DFT results

Ba2CaWO6 (barium calcium tungsten oxide) in Fm-3m, electrons as charge carriers | HSE06 with spin–orbit coupling | Seebeck coefficient at 900 K (doping 1e+18 per cm³): -744 μV/K | Seebeck coefficient at 900 K (doping 1e+19 per cm³): -546 μV/K | Seebeck coefficient at 900 K (doping 1e+20 per cm³): -349 μV/K | Seebeck coefficient at 900 K (doping 1e+21 per cm³): -163 μV/K
double perovskite Ca2ScNbO6, electrons as charge carriers | r²SCAN with spin–orbit coupling | Seebeck coefficient at 900 K (doping 1e+18 per cm³): -781 μV/K | Seebeck coefficient at 900 K (doping 1e+19 per cm³): -583 μV/K | Seebeck coefficient at 900 K (doping 1e+20 per cm³): -386 μV/K | Seebeck coefficient at 900 K (doping 1e+21 per cm³): -199 μV/K
Sb8Se3S9 in P-1, electrons as charge carriers | HSE | Seebeck coefficient at 900 K (doping 1e+18 per cm³): -629 μV/K | Seebeck coefficient at 900 K (doping 1e+19 per cm³): -431 μV/K | Seebeck coefficient at 900 K (doping 1e+20 per cm³): -234 μV/K | Seebeck coefficient at 900 K (doping 1e+21 per cm³): -58 μV/K
TaRuAs (tantalum ruthenium arsenide) in F-43m, electrons as charge carriers | r²SCAN with spin–orbit coupling (remark: The undoped crystal's own electrons and holes change the coefficient by 10 μV/K or more up to 10¹⁸ per cm³ at 900 K, and the second set's often at heavier doping and lower temperature too. Those values hang on the gap, and on giving electrons and holes the same relaxation time. r2SCAN usually makes a gap too narrow. HSE06 gives these bands a gap of 1.32 eV) | Seebeck coefficient at 900 K (doping 1e+18 per cm³): -403 μV/K | Seebeck coefficient at 900 K (doping 1e+19 per cm³): -436 μV/K | Seebeck coefficient at 900 K (doping 1e+20 per cm³): -256 μV/K | Seebeck coefficient at 900 K (doping 1e+21 per cm³): -128 μV/K
Li6TeO6 in R-3, electrons | HSE06 with spin–orbit coupling | Seebeck coefficient at 900 K (doping 1e+18 per cm³): -569 μV/K | Seebeck coefficient at 900 K (doping 1e+19 per cm³): -372 μV/K | Seebeck coefficient at 900 K (doping 1e+20 per cm³): -185 μV/K
BaCa2(AsO4)2 in R-3, electrons as charge carriers | HSE06 with spin–orbit coupling | Seebeck coefficient at 900 K (doping 1e+18 per cm³): -529 μV/K | Seebeck coefficient at 900 K (doping 1e+19 per cm³): -333 μV/K | Seebeck coefficient at 900 K (doping 1e+20 per cm³): -152 μV/K
Li2O2 (lithium oxide) in Pnma, hole-type charge carriers | r²SCAN with spin–orbit coupling | Seebeck coefficient at 900 K (doping 1e+18 per cm³): 816 μV/K | Seebeck coefficient at 900 K (doping 1e+19 per cm³): 618 μV/K | Seebeck coefficient at 900 K (doping 1e+20 per cm³): 420 μV/K | Seebeck coefficient at 900 K (doping 1e+21 per cm³): 228 μV/K
RbBa4Sb3O in I4/mcm, hole-type charge carriers | HSE06 with spin–orbit coupling | Seebeck coefficient at 900 K (doping 1e+18 per cm³): 702 μV/K | Seebeck coefficient at 900 K (doping 1e+19 per cm³): 514 μV/K | Seebeck coefficient at 900 K (doping 1e+20 per cm³): 316 μV/K | Seebeck coefficient at 900 K (doping 1e+21 per cm³): 121 μV/K
K4GeO4 in P-1, electrons as charge carriers | HSE06 with spin–orbit coupling | Seebeck coefficient at 900 K (doping 1e+18 per cm³): -536 μV/K | Seebeck coefficient at 900 K (doping 1e+19 per cm³): -340 μV/K | Seebeck coefficient at 900 K (doping 1e+20 per cm³): -158 μV/K
K2AgP (potassium silver phosphide) in Cmcm, electrons as charge carriers | r²SCAN with spin–orbit coupling | Seebeck coefficient at 900 K (doping 1e+18 per cm³): -561 μV/K | Seebeck coefficient at 900 K (doping 1e+19 per cm³): -365 μV/K | Seebeck coefficient at 900 K (doping 1e+20 per cm³): -185 μV/K | Seebeck coefficient at 900 K (doping 1e+21 per cm³): -86 μV/K
Cd4Al6O12Te in I-43m, holes | r²SCAN with spin–orbit coupling (remark: The holes are so heavy that they may hop rather than move in bands, which the calculation assumes) | Seebeck coefficient at 900 K (doping 1e+18 per cm³): 811 μV/K | Seebeck coefficient at 900 K (doping 1e+19 per cm³): 612 μV/K | Seebeck coefficient at 900 K (doping 1e+20 per cm³): 414 μV/K | Seebeck coefficient at 900 K (doping 1e+21 per cm³): 209 μV/K
monoclinic NaSbS2 in C2/c, electrons as charge carriers | HSE06 with spin–orbit coupling | Seebeck coefficient at 900 K (doping 1e+18 per cm³): -707 μV/K | Seebeck coefficient at 900 K (doping 1e+19 per cm³): -509 μV/K | Seebeck coefficient at 900 K (doping 1e+20 per cm³): -313 μV/K | Seebeck coefficient at 900 K (doping 1e+21 per cm³): -127 μV/K
Dy2NiAs2 in P63/mmc, holes | HSE | Seebeck coefficient at 900 K (doping 1e+18 per cm³): -25 μV/K | Seebeck coefficient at 900 K (doping 1e+19 per cm³): -25 μV/K | Seebeck coefficient at 900 K (doping 1e+20 per cm³): -23 μV/K | Seebeck coefficient at 900 K (doping 1e+21 per cm³): 1 μV/K
SrMg2Ga2N4 in Cm, electrons | HSE06 with spin–orbit coupling | Seebeck coefficient at 900 K (doping 1e+18 per cm³): -450 μV/K | Seebeck coefficient at 900 K (doping 1e+19 per cm³): -256 μV/K | Seebeck coefficient at 900 K (doping 1e+20 per cm³): -98 μV/K
Sr2MgMoO6 in I4/m, holes | r²SCAN with spin–orbit coupling | Seebeck coefficient at 900 K (doping 1e+18 per cm³): 852 μV/K | Seebeck coefficient at 900 K (doping 1e+19 per cm³): 653 μV/K | Seebeck coefficient at 900 K (doping 1e+20 per cm³): 455 μV/K | Seebeck coefficient at 900 K (doping 1e+21 per cm³): 258 μV/K
ScPtP (scandium platinum phosphide) in Pnma, hole-type charge carriers | r²SCAN with spin–orbit coupling (remark: The undoped crystal's own electrons and holes change the coefficient by 10 μV/K or more up to 10²⁰ per cm³ at 300 K, up to 10²¹ at 600 K and up to 10²¹ at 900 K, and the second set's often at heavier doping and lower temperature too. Those values, of which some even have their sign reversed, hang on the overlap, and on giving electrons and holes the same relaxation time. r2SCAN can close a real gap. HSE06 gives these bands no gap) | Seebeck coefficient at 900 K (doping 1e+18 per cm³): -15 μV/K | Seebeck coefficient at 900 K (doping 1e+19 per cm³): -14 μV/K | Seebeck coefficient at 900 K (doping 1e+20 per cm³): -2 μV/K | Seebeck coefficient at 900 K (doping 1e+21 per cm³): 64 μV/K
PdSe6Br2 in P-1, hole-type charge carriers | r²SCAN with spin–orbit coupling (remark: The undoped crystal's own electrons and holes change the coefficient by 10 μV/K or more up to 10¹⁹ per cm³ at 900 K, and the second set's often at heavier doping and lower temperature too. Those values hang on the gap, and on giving electrons and holes the same relaxation time. r2SCAN usually makes a gap too narrow. HSE06 gives these bands a gap of 1.60 eV) | Seebeck coefficient at 900 K (doping 1e+18 per cm³): 48 μV/K | Seebeck coefficient at 900 K (doping 1e+19 per cm³): 468 μV/K | Seebeck coefficient at 900 K (doping 1e+20 per cm³): 313 μV/K | Seebeck coefficient at 900 K (doping 1e+21 per cm³): 143 μV/K
MgCd4Se5 (magnesium cadmium selenide) in I-4, electrons as charge carriers | r²SCAN with spin–orbit coupling | Seebeck coefficient at 900 K (doping 1e+18 per cm³): -386 μV/K | Seebeck coefficient at 900 K (doping 1e+19 per cm³): -200 μV/K | Seebeck coefficient at 900 K (doping 1e+20 per cm³): -70 μV/K
AsSe2 in C2/m, electrons as charge carriers | r²SCAN with spin–orbit coupling (remark: The undoped crystal's own electrons and holes change the coefficient by 10 μV/K or more up to 10¹⁹ per cm³ at 900 K, and the second set's often at heavier doping and lower temperature too. Those values hang on the gap, and on giving electrons and holes the same relaxation time. r2SCAN usually makes a gap too narrow. HSE06 gives these bands a gap of 1.06 eV) | Seebeck coefficient at 900 K (doping 1e+18 per cm³): -152 μV/K | Seebeck coefficient at 900 K (doping 1e+19 per cm³): -440 μV/K | Seebeck coefficient at 900 K (doping 1e+20 per cm³): -276 μV/K | Seebeck coefficient at 900 K (doping 1e+21 per cm³): -102 μV/K
BaPtAs in P213, electrons | HSE06 with spin–orbit coupling | Seebeck coefficient at 900 K (doping 1e+18 per cm³): -4 μV/K | Seebeck coefficient at 900 K (doping 1e+19 per cm³): -4 μV/K | Seebeck coefficient at 900 K (doping 1e+20 per cm³): -7 μV/K | Seebeck coefficient at 900 K (doping 1e+21 per cm³): -38 μV/K
BaBiAlS4 (barium bismuth aluminum sulfide) in P2_1/m, hole-type charge carriers | r²SCAN with spin–orbit coupling | Seebeck coefficient at 900 K (doping 1e+18 per cm³): 747 μV/K | Seebeck coefficient at 900 K (doping 1e+19 per cm³): 549 μV/K | Seebeck coefficient at 900 K (doping 1e+20 per cm³): 351 μV/K | Seebeck coefficient at 900 K (doping 1e+21 per cm³): 164 μV/K
AgGeNbO5 in C2/c, electrons as charge carriers | HSE06 with spin–orbit coupling | Seebeck coefficient at 900 K (doping 1e+18 per cm³): -722 μV/K | Seebeck coefficient at 900 K (doping 1e+19 per cm³): -524 μV/K | Seebeck coefficient at 900 K (doping 1e+20 per cm³): -330 μV/K | Seebeck coefficient at 900 K (doping 1e+21 per cm³): -156 μV/K
Cu2SiSeS2 in Imm2, hole-type charge carriers | HSE06 with spin–orbit coupling | Seebeck coefficient at 900 K (doping 1e+18 per cm³): 656 μV/K | Seebeck coefficient at 900 K (doping 1e+19 per cm³): 473 μV/K | Seebeck coefficient at 900 K (doping 1e+20 per cm³): 276 μV/K | Seebeck coefficient at 900 K (doping 1e+21 per cm³): 101 μV/K
LuNbO4 (lutetium niobium oxide) in P2/c, electrons as charge carriers | HSE06 with spin–orbit coupling | Seebeck coefficient at 900 K (doping 1e+18 per cm³): -813 μV/K | Seebeck coefficient at 900 K (doping 1e+19 per cm³): -614 μV/K | Seebeck coefficient at 900 K (doping 1e+20 per cm³): -416 μV/K | Seebeck coefficient at 900 K (doping 1e+21 per cm³): -223 μV/K